DFT results

[VASP (PBEsol with hybrid band edges)] lithium-doped ZnO with a dopant concentration of 10^15.3 cm⁻³, annealed at 950 °C after growth at 1000 °C, an anion share of 0.85 and a hydrogen partial pressure of 10^0 bar (remark: hydrogen from H2 or its compound with the anion, whichever gives it the lower chemical potential): EF(300 K) = 0.404 eV, base-10 logarithm of the equilibrium solubility in cm⁻³ = 20.80, supersaturation of the dopant = -1.25 eV
[our DFT code (r2SCAN)] Mg-doped cubic GaN (10^16 cm⁻³) grown at 750 °C with an anion share of 0.7: EF(300 K) = 0.239 eV, acceptor ionization energy EA = 0.127 eV